Formula; Symmetry; Case; Method; Remark; Result
ZnIn2Te2Se2; C2; -; MACE-MPA-0 (machine-learned potential); -; ΔEf -0.50 eV/atom
AgAuF6; P312, no. 149; -; DFT (LDA); without LO-TO splitting; highest-frequency Γ mode without LO–TO splitting 575 1/cm
SnNi2; Fd-3m, no. 227; -; BEEF-vdW; -; volume 14.6 Å³ per atom
CuRu2Ta; I-4m2, no. 119; -; r2SCAN+rVV10; -; ΔEf -0.05 eV/atom
silicon carbide (SiC); Cmmm, no. 65; pressurized to 6 GPa; BEEF-vdW; -; softest optical mode frequency at q = 0 (negative if unstable) 246.8 1/cm
ZrTaCGe; P-6m2, no. 187; same cell size and shape as HfZrCGe; r2SCAN+SOC; -; computed band gap 0.00 eV
ordered Cs0.5K0.5MgSb0.25As0.75; I4mm, no. 107; -; DFT-HSE06; -; volume 31.1 Å³ per atom
GdLaN2; R-3m; -; DFT-r2SCAN; -; volume 17.0 Å³ per atom
Al3RhS6; R-3, no. 148; -; PBEsol+DMFT; -; computed band gap 1.35 eV
Ag4LaCa; Imm2, no. 44; -; DFT-HSE06; -; volume 24.5 Å³ per atom
SnInMg2Sr; I4mm, no. 107; +5.4% shear deformation between [110] and [001]; DFT-PBEsol; -; "average DOS within approximately ±0.2 eV of the Fermi level 0.274 states/eV per atom; E_strain 8.025 meV/atom; stress in shear 1.717 GPa"
BeCdO2; I-42d; at 6 GPa; r2SCAN+D3(BJ)-ATM; without LO-TO splitting; highest-frequency Γ mode without LO–TO splitting 757 1/cm
AlTlZnS4; I-4, no. 82; -; DFT-r2SCAN; -; computed min. direct gap 1.789 eV
InTlNa2F6; R3, no. 146; -; MS0; doubtful; direction-averaged hole mass mh (harmonic mean) 3.248 m0
TiSiC2; Pmn2_1, no. 31; -; DFT-r2SCAN; -; volume 11.7 Å³ per atom
CuBa2O2F; R-3m, no. 166; -; SevenNet-l3i5 (machine-learned potential); -; volume 22.7 Å³ per atom